DFT results

Formula  Space group  System  Theory  DOS within ~0.2 eV of E_F [states/eV per atom]  E_strain [meV per atom]  Mean in-plane stress σ_∥ (positive = tensile) [GPa]
orthorhombic NiOZr3  Cmcm, #63  +1.5% biaxial strain in the (010) plane, other dimensions held  r2SCAN  0.669  8.396  5.367
trigonal S4Se2Ti2Zr  P3m1, #156  -0.5% biaxial strain in the (0001) plane  r²SCAN+D3(BJ)  0.117  0.572  -0.785